Relaxed structures from a DFT study of the reaction N-H* + Al(OMe)3 → N-Al(OMe)2* + MeOH (first ligand exchange) on β-Si3N4(0001) with 6.0 NH2 and 6.0 NH per nm²

They can include metastable forms, forms that only their symmetry keeps from distorting, and reference structures, such as a clean host or a free molecule. Many lattices were held, and may come from another functional. Learned potentials proposed many of the starting structures, and made any amorphous part.

A slab (1 Al, 3 C, 54 H, 69 N, 3 O and 45 Si atoms), relaxed in r2SCAN+rVV10 with the first 60 atoms held:
175
Lattice="13.1581 0 0 -6.5791 11.3953 0 0 0 25" pbc="T T F"
H 10.907 0.976 6
H 6.859 1.361 6
H 1.971 1.461 6
H 4.328 4.775 6
H 0.28 5.159 6
H 8.55 5.26 6
H -2.251 8.573 6
H 6.859 8.958 6
H 1.971 9.058 6
H 4.546 1.866 6.36
H -0.657 2.727 6.36
H 9.269 3.005 6.359
H -2.033 5.664 6.36
H 5.922 6.525 6.36
H 2.689 6.803 6.359
H 4.546 9.463 6.36
H -0.657 10.323 6.36
H -3.89 10.602 6.359
N 8.772 0 7.197
Si 10.487 0.212 7.197
Si 7.731 1.379 7.197
Si 1.52 2.207 7.197
N -0.203 2.392 7.197
N 4.609 2.426 7.197
N 8.752 2.779 7.197
N 2.193 3.798 7.197
Si 3.908 4.011 7.197
Si 1.152 5.177 7.197
Si 8.099 6.006 7.197
N -1.97 6.225 7.197
N 6.376 6.191 7.197
N 2.173 6.577 7.197
N -4.386 7.597 7.197
Si -2.672 7.809 7.197
Si 7.731 8.975 7.197
Si 1.52 9.804 7.197
N -0.203 9.989 7.197
N 4.609 10.023 7.197
N -4.406 10.375 7.197
N 4.386 0 8.649
N 10.985 1.02 8.649
N 1.97 1.372 8.649
N 6.783 1.406 8.649
Si 5.059 1.591 8.649
Si -1.152 2.42 8.649
Si 9.251 3.586 8.649
N -2.193 3.799 8.649
N 4.406 4.818 8.649
N 0.203 5.205 8.649
N 8.549 5.171 8.649
Si -1.52 5.389 8.649
Si 5.427 6.218 8.649
Si 2.672 7.384 8.649
N 4.386 7.597 8.649
N -2.173 8.617 8.649
N 1.97 8.969 8.649
N 6.782 9.003 8.649
Si 5.059 9.188 8.649
Si -1.152 10.017 8.649
Si -3.908 11.183 8.649
N 8.768 -0.001 10.117
Si 10.489 0.196 10.094
Si 7.739 1.385 10.088
Si 1.507 2.204 10.102
N -0.216 2.39 10.089
N 4.612 2.406 10.095
N 8.757 2.788 10.09
N 2.193 3.794 10.128
Si 3.912 3.994 10.101
Si 1.164 5.188 10.099
Si 8.08 6.008 10.098
N -1.958 6.218 10.093
N 6.356 6.187 10.098
N 2.185 6.588 10.092
N -4.384 7.595 10.125
Si -2.662 7.806 10.1
Si 7.739 8.986 10.098
Si 1.496 9.801 10.102
N -0.229 9.989 10.133
N 4.616 10.009 10.091
N -4.396 10.385 10.095
N 10.987 1.004 11.543
N 6.785 1.426 11.547
Si -1.169 2.407 11.54
Si 9.257 3.609 11.537
N 8.515 5.162 11.549
Si -1.491 5.382 11.543
N 1.961 8.98 11.544
N 6.793 9.025 11.549
N 1.948 1.368 11.557
Si 5.056 1.568 11.552
N -2.19 3.802 11.622
N 4.416 4.778 11.562
N 0.222 5.214 11.552
Si 5.404 6.196 11.558
Si 2.665 7.407 11.552
N 4.386 7.594 11.643
N -2.18 8.601 11.568
Si 5.072 9.184 11.554
Si -3.903 11.19 11.556
Si -1.129 9.99 11.662
N -2.187 11.379 11.652
Si 7.778 1.367 12.942
N -0.181 2.424 12.927
N 8.793 2.732 12.93
N -2.011 6.235 12.927
N 2.18 6.517 12.926
N 4.58 10.049 12.939
N -4.394 10.31 12.943
Si 10.481 0.215 12.999
Si 1.507 2.208 13.013
N 4.532 2.406 12.957
Si 3.888 4.004 13.024
Si 1.148 5.163 13.019
Si 8.086 5.986 13.008
N 6.393 6.186 12.95
Si -2.738 7.766 12.961
Si 7.711 8.962 13.013
Si 1.513 9.791 13.02
N 8.723 7.575 13.113
N -0.186 9.962 13.105
N 2.189 11.393 13.121
N 2.185 3.787 13.171
H 4.012 1.767 13.57
H 9.589 2.615 13.563
H -0.522 3.098 13.614
H -2.387 5.598 13.628
H 2.931 6.481 13.615
H 6.071 6.889 13.618
H 4.09 9.427 13.595
H -3.734 10.486 13.701
H 5.831 1.754 14.241
N 10.875 1.133 14.413
N 2.026 1.397 14.43
N 6.82 1.563 14.448
N 4.325 4.901 14.431
N 0.159 5.102 14.437
N 8.695 5.193 14.415
N 6.727 8.875 14.424
N 2.248 8.989 14.364
H 8.522 4.208 14.537
H 1.926 8.044 14.525
N -2.3 8.489 14.492
H 1.69 0.471 14.644
H 11.853 1.336 14.573
H 5.297 5.142 14.564
H -0.382 5.932 14.649
H 6.022 9.586 14.567
H 7.163 2.377 14.949
Al -0.794 9.794 14.927
H -3.13 8.834 14.964
H 6.953 0.602 15.096
H -1.905 7.771 15.107
H 2.092 9.54 15.204
H 10.432 0.782 15.254
H 2.135 1.956 15.263
H 3.884 4.605 15.291
H 0.674 4.815 15.26
H 8.646 5.71 15.282
H 7.186 8.609 15.283
O -2.064 11.011 15.313
O 0.525 10.874 15.778
O -0.38 8.391 15.997
H -3.938 10.418 16.033
C -2.964 10.849 16.359
H 1.217 7.21 16.554
H 3.368 0.418 16.829
C 0.63 8.078 16.9
H 6.168 0.749 17.135
H 1.344 8.899 17.064
C 0.244 11.26 17.109
H -2.592 10.187 17.16
H 7.755 0.102 17.64
H -0.265 10.461 17.658
H 0.209 7.813 17.882

A slab (1 Al, 3 C, 54 H, 69 N, 3 O and 45 Si atoms), relaxed in r2SCAN+rVV10 with the first 60 atoms held:
175
Lattice="13.1581 0 0 -6.5791 11.3953 0 0 0 25" pbc="T T F"
H 10.907 0.976 6
H 6.859 1.361 6
H 1.971 1.461 6
H 4.328 4.775 6
H 0.28 5.159 6
H 8.55 5.26 6
H -2.251 8.573 6
H 6.859 8.958 6
H 1.971 9.058 6
H 4.546 1.866 6.36
H -0.657 2.727 6.36
H 9.269 3.005 6.359
H -2.033 5.664 6.36
H 5.922 6.525 6.36
H 2.689 6.803 6.359
H 4.546 9.463 6.36
H -0.657 10.323 6.36
H -3.89 10.602 6.359
N 8.772 0 7.197
Si 10.487 0.212 7.197
Si 7.731 1.379 7.197
Si 1.52 2.207 7.197
N -0.203 2.392 7.197
N 4.609 2.426 7.197
N 8.752 2.779 7.197
N 2.193 3.798 7.197
Si 3.908 4.011 7.197
Si 1.152 5.177 7.197
Si 8.099 6.006 7.197
N -1.97 6.225 7.197
N 6.376 6.191 7.197
N 2.173 6.577 7.197
N -4.386 7.597 7.197
Si -2.672 7.809 7.197
Si 7.731 8.975 7.197
Si 1.52 9.804 7.197
N -0.203 9.989 7.197
N 4.609 10.023 7.197
N -4.406 10.375 7.197
N 4.386 0 8.649
N 10.985 1.02 8.649
N 1.97 1.372 8.649
N 6.783 1.406 8.649
Si 5.059 1.591 8.649
Si -1.152 2.42 8.649
Si 9.251 3.586 8.649
N -2.193 3.799 8.649
N 4.406 4.818 8.649
N 0.203 5.205 8.649
N 8.549 5.171 8.649
Si -1.52 5.389 8.649
Si 5.427 6.218 8.649
Si 2.672 7.384 8.649
N 4.386 7.597 8.649
N -2.173 8.617 8.649
N 1.97 8.969 8.649
N 6.782 9.003 8.649
Si 5.059 9.188 8.649
Si -1.152 10.017 8.649
Si -3.908 11.183 8.649
N 8.768 0 10.118
Si 10.489 0.196 10.094
Si 7.739 1.385 10.088
Si 1.507 2.203 10.102
N -0.216 2.389 10.089
N 4.612 2.406 10.095
N 8.758 2.788 10.089
N 2.193 3.794 10.128
Si 3.912 3.994 10.1
Si 1.164 5.188 10.099
Si 8.08 6.008 10.097
N -1.958 6.218 10.092
N 6.356 6.188 10.097
N 2.184 6.588 10.092
N -4.384 7.596 10.124
Si -2.662 7.806 10.1
Si 7.738 8.986 10.099
Si 1.496 9.801 10.102
N -0.229 9.989 10.133
N 4.616 10.009 10.091
N -4.396 10.385 10.096
N 10.987 1.003 11.544
N 6.786 1.427 11.547
Si -1.168 2.405 11.541
Si 9.259 3.609 11.535
N 8.516 5.162 11.548
Si -1.491 5.381 11.542
N 1.959 8.981 11.546
N 6.793 9.026 11.55
N 1.947 1.368 11.558
Si 5.057 1.569 11.551
N -2.188 3.801 11.619
N 4.416 4.778 11.561
N 0.223 5.215 11.552
Si 5.403 6.197 11.557
Si 2.664 7.408 11.553
N 4.386 7.594 11.642
N -2.18 8.6 11.568
Si 5.072 9.184 11.554
Si -3.903 11.19 11.557
Si -1.13 9.99 11.661
N -2.187 11.38 11.651
Si 7.777 1.371 12.943
N -0.181 2.423 12.928
N 8.798 2.732 12.928
N -2.012 6.232 12.925
N 6.394 6.186 12.949
N 2.179 6.518 12.927
N 4.577 10.048 12.939
N -4.393 10.31 12.944
Si 10.478 0.214 13
Si 1.508 2.209 13.014
N 4.532 2.408 12.956
Si 3.888 4.005 13.023
Si 1.148 5.163 13.019
Si 8.086 5.985 13.007
Si -2.738 7.764 12.959
Si 7.711 8.962 13.013
Si 1.509 9.792 13.022
N 8.722 7.575 13.113
N -0.191 9.962 13.107
N 2.186 11.393 13.123
N 2.185 3.788 13.171
H 4.016 1.767 13.571
H 9.595 2.615 13.561
H -0.522 3.097 13.615
H -2.391 5.595 13.626
H 2.929 6.486 13.617
H 6.072 6.889 13.617
H 4.088 9.425 13.594
H -3.731 10.484 13.701
H 5.84 1.802 14.233
N 10.874 1.13 14.415
N 2.03 1.4 14.431
N 6.821 1.578 14.445
N 4.327 4.903 14.427
N 0.159 5.101 14.437
N 8.694 5.191 14.413
N 6.725 8.876 14.423
N 2.241 8.99 14.369
H 8.52 4.205 14.528
H 1.914 8.047 14.533
N -2.298 8.48 14.492
H 1.701 0.472 14.648
H 11.853 1.331 14.575
H 5.299 5.142 14.562
H -0.386 5.928 14.648
H 6.021 9.588 14.564
Al -0.809 9.798 14.926
H 7.188 2.376 14.956
H -3.13 8.815 14.968
H 6.94 0.594 15.094
H -1.898 7.761 15.102
H 2.092 9.544 15.207
H 10.432 0.775 15.255
H 2.144 1.961 15.262
H 3.879 4.62 15.287
H 0.673 4.814 15.261
H 8.636 5.703 15.282
H 7.187 8.617 15.284
O -2.091 10.999 15.319
O 0.502 10.897 15.769
O -0.383 8.408 16.005
H -3.961 10.376 16.023
C -2.993 10.812 16.359
H 1.192 7.227 16.617
H 3.327 0.37 16.844
C 0.616 8.116 16.926
H 6.113 0.773 17.098
H 1.341 8.932 17.062
C 0.22 11.308 17.092
H -2.616 10.142 17.152
H 7.728 0.197 17.604
H -0.255 10.507 17.668
H 0.187 7.896 17.916

A slab (1 Al, 3 C, 54 H, 69 N, 3 O and 45 Si atoms), relaxed in r2SCAN+rVV10 with the first 60 atoms held:
175
Lattice="13.1581 0 0 -6.5791 11.3953 0 0 0 25" pbc="T T F"
H 10.907 0.976 6
H 6.859 1.361 6
H 1.971 1.461 6
H 4.328 4.775 6
H 0.28 5.159 6
H 8.55 5.26 6
H -2.251 8.573 6
H 6.859 8.958 6
H 1.971 9.058 6
H 4.546 1.866 6.36
H -0.657 2.727 6.36
H 9.269 3.005 6.359
H -2.033 5.664 6.36
H 5.922 6.525 6.36
H 2.689 6.803 6.359
H 4.546 9.463 6.36
H -0.657 10.323 6.36
H -3.89 10.602 6.359
N 8.772 0 7.197
Si 10.487 0.212 7.197
Si 7.731 1.379 7.197
Si 1.52 2.207 7.197
N -0.203 2.392 7.197
N 4.609 2.426 7.197
N 8.752 2.779 7.197
N 2.193 3.798 7.197
Si 3.908 4.011 7.197
Si 1.152 5.177 7.197
Si 8.099 6.006 7.197
N -1.97 6.225 7.197
N 6.376 6.191 7.197
N 2.173 6.577 7.197
N -4.386 7.597 7.197
Si -2.672 7.809 7.197
Si 7.731 8.975 7.197
Si 1.52 9.804 7.197
N -0.203 9.989 7.197
N 4.609 10.023 7.197
N -4.406 10.375 7.197
N 4.386 0 8.649
N 10.985 1.02 8.649
N 1.97 1.372 8.649
N 6.783 1.406 8.649
Si 5.059 1.591 8.649
Si -1.152 2.42 8.649
Si 9.251 3.586 8.649
N -2.193 3.799 8.649
N 4.406 4.818 8.649
N 0.203 5.205 8.649
N 8.549 5.171 8.649
Si -1.52 5.389 8.649
Si 5.427 6.218 8.649
Si 2.672 7.384 8.649
N 4.386 7.597 8.649
N -2.173 8.617 8.649
N 1.97 8.969 8.649
N 6.782 9.003 8.649
Si 5.059 9.188 8.649
Si -1.152 10.017 8.649
Si -3.908 11.183 8.649
Si 10.488 0.198 10.093
Si 7.739 1.383 10.091
Si 1.505 2.204 10.102
N -0.219 2.392 10.091
N 4.612 2.408 10.092
N 8.756 2.789 10.091
N 2.19 3.794 10.129
Si 3.91 3.995 10.099
Si 1.16 5.187 10.1
Si 8.082 6.006 10.1
N -1.96 6.217 10.095
N 6.358 6.19 10.096
N 2.183 6.586 10.09
N -4.383 7.596 10.128
Si -2.661 7.806 10.101
Si 7.739 8.986 10.099
Si 1.498 9.802 10.097
N -0.228 9.985 10.133
N 4.619 10.012 10.089
N -4.392 10.384 10.097
N 2.191 11.392 10.112
N 10.98 1.009 11.541
N 6.787 1.407 11.538
Si -1.172 2.408 11.543
Si 9.245 3.598 11.548
Si -1.5 5.381 11.548
Si 2.667 7.403 11.549
N 1.966 8.976 11.534
N 6.792 9.021 11.549
N 1.948 1.368 11.555
Si 5.065 1.577 11.551
N 10.96 3.801 11.633
N 4.403 4.794 11.554
N 0.215 5.216 11.553
N 8.515 5.162 11.552
Si 5.402 6.201 11.553
N 4.386 7.599 11.642
N -2.179 8.604 11.571
Si 5.071 9.189 11.553
Si -3.899 11.193 11.555
Si -1.126 9.994 11.659
N -2.183 11.382 11.664
N -0.177 2.419 12.926
N 4.532 2.437 12.925
N 8.762 2.728 12.939
N -2.017 6.24 12.936
N 6.39 6.188 12.949
N 2.177 6.515 12.924
N 4.581 10.061 12.935
N -4.402 10.31 12.937
Si 10.467 0.224 12.997
Si 7.732 1.366 12.977
Si 1.515 2.21 13.009
Si 3.885 4.013 13.014
Si 1.142 5.162 13.018
Si 8.081 5.982 13.011
Si -2.745 7.772 12.959
Si 7.705 8.962 13.013
Si 1.533 9.79 13.005
N 8.72 7.575 13.127
N -0.171 9.944 13.104
N 2.179 11.392 13.119
N 2.18 3.792 13.173
H 4.139 1.803 13.622
H 9.547 2.627 13.588
H -0.52 3.087 13.617
H -2.415 5.6 13.624
H 2.933 6.469 13.609
H 6.061 6.883 13.619
H 4.101 9.433 13.591
H -3.79 10.535 13.717
N 2.263 8.971 14.343
N 10.867 1.14 14.41
N 2.017 1.388 14.437
N 4.319 4.904 14.431
N 0.152 5.1 14.435
N 8.68 5.184 14.42
N 6.726 8.891 14.427
H 5.876 1.123 14.472
N 6.812 1.532 14.457
H 8.477 4.203 14.543
H 1.952 8.022 14.5
N -2.3 8.512 14.5
H 11.844 1.337 14.581
H 5.295 5.131 14.56
H -0.412 5.916 14.637
H 6.02 9.599 14.572
H 1.586 0.502 14.659
H 6.682 2.514 14.682
H -3.13 8.899 14.939
Al -0.761 9.749 14.894
H -1.978 7.771 15.126
H 10.396 0.828 15.25
H 2.179 9.51 15.196
H 2.077 1.972 15.26
H 3.899 4.561 15.286
H 0.669 4.825 15.262
H 8.608 5.701 15.286
H 7.165 8.592 15.286
O -1.903 11.053 15.328
H 7.293 0.39 15.352
O 0.696 10.876 15.866
O -0.339 8.427 16.017
H -3.805 10.559 16.038
C -2.827 10.97 16.365
H 1.217 7.167 16.511
H 3.535 0.571 16.777
C 0.682 8.055 16.885
H 1.438 8.838 17.044
H 6.269 0.712 17.205
H -2.487 10.335 17.2
C 0.354 11.237 17.207
H -0.16 10.403 17.684
H 7.842 0.076 17.769
H 0.272 7.795 17.873

A slab (1 Al, 3 C, 54 H, 69 N, 3 O and 45 Si atoms), relaxed in r2SCAN+rVV10 with the first 60 atoms held:
175
Lattice="13.1581 0 0 -6.5791 11.3953 0 0 0 25" pbc="T T F"
H 10.907 0.976 6
H 6.859 1.361 6
H 1.971 1.461 6
H 4.328 4.775 6
H 0.28 5.159 6
H 8.55 5.26 6
H -2.251 8.573 6
H 6.859 8.958 6
H 1.971 9.058 6
H 4.546 1.866 6.36
H -0.657 2.727 6.36
H 9.269 3.005 6.359
H -2.033 5.664 6.36
H 5.922 6.525 6.36
H 2.689 6.803 6.359
H 4.546 9.463 6.36
H -0.657 10.323 6.36
H -3.89 10.602 6.359
N 8.772 0 7.197
Si 10.487 0.212 7.197
Si 7.731 1.379 7.197
Si 1.52 2.207 7.197
N -0.203 2.392 7.197
N 4.609 2.426 7.197
N 8.752 2.779 7.197
N 2.193 3.798 7.197
Si 3.908 4.011 7.197
Si 1.152 5.177 7.197
Si 8.099 6.006 7.197
N -1.97 6.225 7.197
N 6.376 6.191 7.197
N 2.173 6.577 7.197
N -4.386 7.597 7.197
Si -2.672 7.809 7.197
Si 7.731 8.975 7.197
Si 1.52 9.804 7.197
N -0.203 9.989 7.197
N 4.609 10.023 7.197
N -4.406 10.375 7.197
N 4.386 0 8.649
N 10.985 1.02 8.649
N 1.97 1.372 8.649
N 6.783 1.406 8.649
Si 5.059 1.591 8.649
Si -1.152 2.42 8.649
Si 9.251 3.586 8.649
N -2.193 3.799 8.649
N 4.406 4.818 8.649
N 0.203 5.205 8.649
N 8.549 5.171 8.649
Si -1.52 5.389 8.649
Si 5.427 6.218 8.649
Si 2.672 7.384 8.649
N 4.386 7.597 8.649
N -2.173 8.617 8.649
N 1.97 8.969 8.649
N 6.782 9.003 8.649
Si 5.059 9.188 8.649
Si -1.152 10.017 8.649
Si -3.908 11.183 8.649
Si 10.488 0.197 10.094
Si 7.739 1.383 10.091
Si 1.505 2.204 10.102
N -0.219 2.391 10.091
N 4.612 2.409 10.092
N 8.756 2.788 10.091
N 2.19 3.794 10.128
Si 3.91 3.995 10.099
Si 1.161 5.187 10.1
Si 8.082 6.006 10.1
N -1.961 6.217 10.094
N 6.358 6.19 10.096
N 2.182 6.586 10.09
N -4.383 7.596 10.127
Si -2.661 7.806 10.101
Si 7.739 8.986 10.099
Si 1.497 9.803 10.097
N -0.228 9.986 10.134
N 4.619 10.012 10.089
N -4.392 10.384 10.097
N 2.191 11.392 10.112
N 10.98 1.008 11.541
N 6.786 1.408 11.539
Si -1.171 2.406 11.545
Si 9.245 3.597 11.549
Si -1.5 5.378 11.547
Si 2.666 7.404 11.548
N 1.965 8.977 11.534
N 6.792 9.022 11.549
N 1.95 1.369 11.556
Si 5.064 1.578 11.552
N 10.961 3.798 11.634
N 4.403 4.795 11.552
N 0.215 5.214 11.552
N 8.516 5.162 11.552
Si 5.403 6.202 11.553
N 4.386 7.599 11.642
N -2.178 8.604 11.571
Si 5.071 9.19 11.553
Si -3.899 11.194 11.556
Si -1.126 9.994 11.66
N -2.183 11.383 11.665
N -0.174 2.415 12.928
N 4.533 2.441 12.926
N 8.76 2.728 12.94
N -2.017 6.237 12.934
N 6.391 6.188 12.947
N 2.174 6.517 12.923
N 4.581 10.061 12.936
N -4.402 10.31 12.938
Si 10.466 0.224 12.997
Si 7.731 1.365 12.978
Si 1.518 2.21 13.012
Si 3.885 4.017 13.014
Si 1.14 5.163 13.017
Si 8.082 5.982 13.011
Si -2.743 7.769 12.957
Si 7.706 8.961 13.013
Si 1.532 9.79 13.006
N 8.721 7.575 13.125
N -0.172 9.944 13.106
N 2.179 11.392 13.119
N 2.181 3.794 13.174
H 4.132 1.808 13.619
H 9.547 2.625 13.587
H -0.52 3.08 13.62
H -2.411 5.598 13.625
H 2.932 6.47 13.605
H 6.061 6.882 13.619
H 4.1 9.433 13.592
H -3.787 10.531 13.717
N 2.264 8.972 14.342
N 10.863 1.143 14.409
N 2.031 1.39 14.436
N 4.317 4.919 14.423
N 0.151 5.1 14.435
N 8.68 5.183 14.42
N 6.726 8.889 14.427
H 5.867 1.126 14.462
N 6.807 1.523 14.458
H 8.481 4.201 14.539
H 1.953 8.023 14.497
N -2.296 8.501 14.499
H 11.84 1.335 14.587
H 5.291 5.146 14.566
H -0.406 5.919 14.643
H 6.022 9.6 14.569
H 1.603 0.505 14.668
H 6.686 2.503 14.695
H -3.128 8.882 14.941
Al -0.759 9.739 14.897
H -1.971 7.758 15.121
H 10.385 0.838 15.248
H 2.179 9.51 15.196
H 2.129 1.969 15.259
H 3.864 4.63 15.279
H 0.665 4.814 15.26
H 8.606 5.697 15.287
H 7.174 8.607 15.288
H 7.278 0.382 15.352
O -1.913 11.023 15.363
O 0.685 10.866 15.867
O -0.328 8.406 16.005
H -3.842 10.532 16
C -2.852 10.86 16.378
H 1.248 7.164 16.479
H 3.547 0.409 16.911
C 0.696 8.035 16.869
H 1.438 8.828 17.046
H -2.545 10.115 17.133
H 6.234 0.69 17.2
C 0.332 11.225 17.207
H -0.174 10.384 17.682
H 7.815 0.075 17.773
H 0.288 7.747 17.85

A slab (1 Al, 3 C, 54 H, 69 N, 3 O and 45 Si atoms), relaxed in r2SCAN+rVV10 with the first 60 atoms held:
175
Lattice="13.1581 0 0 -6.5791 11.3953 0 0 0 25" pbc="T T F"
H 10.907 0.976 6
H 6.859 1.361 6
H 1.971 1.461 6
H 4.328 4.775 6
H 0.28 5.159 6
H 8.55 5.26 6
H -2.251 8.573 6
H 6.859 8.958 6
H 1.971 9.058 6
H 4.546 1.866 6.36
H -0.657 2.727 6.36
H 9.269 3.005 6.359
H -2.033 5.664 6.36
H 5.922 6.525 6.36
H 2.689 6.803 6.359
H 4.546 9.463 6.36
H -0.657 10.323 6.36
H -3.89 10.602 6.359
N 8.772 0 7.197
Si 10.487 0.212 7.197
Si 7.731 1.379 7.197
Si 1.52 2.207 7.197
N -0.203 2.392 7.197
N 4.609 2.426 7.197
N 8.752 2.779 7.197
N 2.193 3.798 7.197
Si 3.908 4.011 7.197
Si 1.152 5.177 7.197
Si 8.099 6.006 7.197
N -1.97 6.225 7.197
N 6.376 6.191 7.197
N 2.173 6.577 7.197
N -4.386 7.597 7.197
Si -2.672 7.809 7.197
Si 7.731 8.975 7.197
Si 1.52 9.804 7.197
N -0.203 9.989 7.197
N 4.609 10.023 7.197
N -4.406 10.375 7.197
N 4.386 0 8.649
N 10.985 1.02 8.649
N 1.97 1.372 8.649
N 6.783 1.406 8.649
Si 5.059 1.591 8.649
Si -1.152 2.42 8.649
Si 9.251 3.586 8.649
N -2.193 3.799 8.649
N 4.406 4.818 8.649
N 0.203 5.205 8.649
N 8.549 5.171 8.649
Si -1.52 5.389 8.649
Si 5.427 6.218 8.649
Si 2.672 7.384 8.649
N 4.386 7.597 8.649
N -2.173 8.617 8.649
N 1.97 8.969 8.649
N 6.782 9.003 8.649
Si 5.059 9.188 8.649
Si -1.152 10.017 8.649
Si -3.908 11.183 8.649
N 8.768 -0.001 10.117
Si 10.489 0.196 10.094
Si 7.738 1.385 10.09
Si 1.507 2.204 10.102
N -0.216 2.39 10.089
N 4.612 2.406 10.095
N 8.757 2.788 10.089
N 2.193 3.794 10.127
Si 3.912 3.994 10.1
Si 1.164 5.188 10.099
Si 8.08 6.007 10.098
N -1.959 6.218 10.092
N 6.356 6.188 10.097
N 2.184 6.588 10.092
N -4.384 7.595 10.124
Si -2.662 7.806 10.1
Si 7.738 8.986 10.099
Si 1.496 9.802 10.102
N -0.229 9.988 10.133
N 4.616 10.01 10.09
N -4.395 10.385 10.096
N 10.987 1.004 11.542
N 6.786 1.426 11.549
Si -1.169 2.406 11.54
Si 9.257 3.607 11.537
N 8.516 5.162 11.548
Si -1.492 5.382 11.543
N 1.96 8.981 11.544
N 6.792 9.025 11.549
N 1.948 1.369 11.557
Si 5.058 1.569 11.553
N -2.189 3.802 11.62
N 4.415 4.779 11.56
N 0.222 5.216 11.552
Si 5.403 6.197 11.556
Si 2.664 7.408 11.552
N 4.385 7.594 11.641
N -2.18 8.601 11.567
Si 5.071 9.184 11.553
Si -3.903 11.191 11.556
Si -1.13 9.991 11.661
N -2.187 11.38 11.654
N -0.18 2.425 12.926
N 8.797 2.73 12.928
N -2.014 6.234 12.926
N 6.392 6.186 12.949
N 2.179 6.518 12.926
N 4.578 10.05 12.938
N -4.396 10.31 12.942
Si 10.477 0.216 12.999
Si 7.771 1.371 12.953
Si 1.509 2.21 13.013
N 4.529 2.409 12.953
Si 3.888 4.005 13.023
Si 1.147 5.163 13.019
Si 8.084 5.985 13.007
Si -2.741 7.765 12.957
Si 7.709 8.962 13.012
Si 1.513 9.793 13.02
N 8.721 7.575 13.113
N -0.188 9.961 13.107
N 2.187 11.393 13.124
N 2.185 3.789 13.172
H 4.021 1.77 13.574
H 9.593 2.615 13.562
H -0.521 3.098 13.613
H -2.397 5.597 13.625
H 2.931 6.482 13.615
H 6.068 6.886 13.618
H 4.09 9.426 13.594
H -3.743 10.493 13.704
H 5.838 1.734 14.268
N 10.88 1.135 14.41
N 2.025 1.396 14.431
N 4.326 4.905 14.427
N 0.157 5.101 14.435
N 8.692 5.189 14.413
N 6.725 8.877 14.424
N 2.244 8.987 14.365
N 6.83 1.564 14.457
H 8.52 4.201 14.521
H 1.919 8.043 14.528
N -2.302 8.489 14.49
H 1.681 0.474 14.647
H 11.859 1.335 14.567
H 5.299 5.136 14.567
H -0.396 5.924 14.642
H 6.021 9.588 14.568
H 7.161 2.391 14.945
Al -0.807 9.795 14.919
H -3.134 8.833 14.959
H 6.989 0.543 15.143
H -1.913 7.769 15.106
H 2.103 9.538 15.207
H 10.436 0.792 15.254
H 2.139 1.956 15.263
H 3.873 4.623 15.285
H 0.669 4.817 15.261
H 8.618 5.695 15.284
H 7.182 8.607 15.283
O -2.069 11.008 15.327
O 0.522 10.895 15.779
O -0.383 8.414 16.005
H -3.959 10.429 16.015
C -2.977 10.821 16.363
H 1.18 7.21 16.6
H 3.378 0.374 16.877
C 0.616 8.103 16.919
H 6.16 0.77 17.128
H 1.352 8.909 17.061
H -2.622 10.115 17.135
C 0.227 11.277 17.113
H -0.296 10.477 17.644
H 7.734 0.105 17.653
H 0.188 7.879 17.909
